First-principles data

crystal & space group & system & theory & remark & surface energy per unit area [J/m^2] \\
\hline
NaHF2 & Pnnm & (001) surface, 5.2 Å film & SCAN+rVV10 & doubtful: it includes the strain energy of another functional's geometry & 0.43 \\